Simulation summary

We ran HSEsol on AsRhTe (#198) and found that its computed direct gap E_g,dir is 1.327 eV. When S substituting for Se (site 2 of 2) in Ag2HgSiSe3Te (Cm) (1 in 12) is calculated with DFT (PBEsol), the computed ε(lowest unoccupied) − ε(highest occupied) is 0.068 eV. When the neutral point defect Nb_{Ta} (site 1 of 3) in Ta-Nb compound Ta6Nb5 (#12) (33-atom cell) is calculated with r2SCAN+SOC, the near-Fermi-level density of states (DOS, window half-width ≈ 0.4 eV) is 1.311 states/eV per atom. When vanadium at the titanium position (site 2 of 5) in HfN4O6Ti5 (#8) (1 in 15) is calculated with DFT (PBEsol), the energy of substitution is 2.20 eV. When the (100) surface of TaFe2Pt (I-4m2) (7.4 Å film) is calculated with optB88-vdW (remark: doubtful: it includes the strain energy of another functional's geometry), the surface energy σ is 2.89 J m-2. When a (101) film of NbIr (about 9 Å thick, with Mn for the outermost Nb) is calculated with DFT (PBEsol), the net magnetization is 0.81 μ_B/atom. We ran hybrid DFT (HSE06) on a (010) slab of Co-Pt-Cu-Al compound Co2Pt4CuAl (#8) (4.1 Å film) and found that its computed band gap is 0.00 eV. We ran DFT (r2SCAN) on Zr substituting for Cr in C11b Cr2Al (I4/mmm) (1 in 18) and found that its near-Fermi-level density of states (DOS, window half-width ≈ 0.4 eV) is 0.732 states/eV per atom. When a (001) film of RbNaCdO2 (rubidium sodium cadmium oxide) (about 7 Å thick (on the ordered crystal's own axes), with Tl for the outermost Rb) is calculated with DFT (LDA), the computed direct gap E_g,dir is 1.842 eV. We ran DFT (PBEsol) on the neutral point defect Ge_{Se} (site 1 of 3) in Ge7Se3SnTe5 (#6) (32-atom cell, from the pure elements) and found that its formation enthalpy is 1.47 eV. We ran DFT (PBEsol) on the point defect Zn_{Al} (next to 6 Al and 8 Ni) in Pt-Ni-Cu-Al compound PtNi2CuAl4 (#99) (1 in 16) and found that its energy of substitution is 0.74 eV. We ran r2SCAN+D3(BJ)-ATM on a (001) slab of Zr-Zn-In compound Zr3Zn4In2 (#12) (14.7 Å film) and found that its surface energy σ is 1.55 J m-2.